DFT results

* Pd2SiSb [P21/m, no. 11]: r2SCAN density ρ 8.40 g/cc, decomposition energy ΔE_d (compound minus competing phases) 109 meV atom⁻¹, cohesive energy of the solid 4.25 eV per atom, Fermi-level density of states 0.37 per eV per atom